First-principles data

SrNi2IrGa4 [R-3m] by DFT-r2SCAN => formation energy -0.4 eV/atom
Al4Cr2O9 [P-3c1] by r2SCAN+U => formation energy -3.0 eV/atom
Sc8RhSn2 [Immm] by DFT-r2SCAN => formation energy -0.5 eV/atom
C16H22N2O5 [P1] by r2SCAN+rVV10 => formation energy -0.3 eV/atom
Ba2Au2HgH6 [C2/m] by DFT-r2SCAN => formation energy -0.4 eV/atom
NbFe2B4 [Immm] by DFT-r2SCAN => formation energy -0.5 eV/atom
TiRhP [P-62m] by DFT-r2SCAN => formation energy -1.2 eV/atom
RhZn2Al6 [P-62m] by DFT-r2SCAN => formation energy -0.2 eV/atom
Mn5S6 [P-31c] by DFT-r2SCAN => formation energy -1.0 eV/atom
In2GaCrBr6 [R-3] by r2SCAN+U+rVV10 => formation energy -0.8 eV/atom
ScMg2Sb [P4/mmm] by DFT-r2SCAN => formation energy -0.4 eV/atom
Ca2Mn2O5 [Cm] by r2SCAN+U => formation energy -2.6 eV/atom
Co7Si [Fm-3m] by DFT-r2SCAN => formation energy -0.1 eV/atom
Li2PbSiSe2S2 [C2] by DFT-r2SCAN => formation energy -1.0 eV/atom
CsTaMoO6 [Imma] by DFT-r2SCAN => formation energy -2.6 eV/atom
RbAmS2 [P63/mmc] by r2SCAN+rVV10 => formation energy -1.9 eV/atom
Fe4O3F5 [Cm] by r2SCAN+U => formation energy -2.2 eV/atom
Cs2KBi2Br9 [P-3m1] by r2SCAN+rVV10 => formation energy -1.4 eV/atom
Ba2YUO6 [I4/m] by r2SCAN+U => formation energy -3.6 eV/atom
Sr2AuRhO6 [C2/m] by DFT-r2SCAN => formation energy -1.6 eV/atom
Ba9Nb2O(CN2)N8 [P-1] by DFT-r2SCAN => formation energy -1.2 eV/atom
Ca2MgSi2O7 [P-421m] by DFT-r2SCAN => formation energy -3.2 eV/atom [measured: formation enthalpy -3865.6 kJ/mol (akermanite, 298 K, calorimetry)]
NbMnAl [Imma] by DFT-r2SCAN => formation energy -0.3 eV/atom
TiV2Se6 [C2/m] by r2SCAN+rVV10 => formation energy -1.0 eV/atom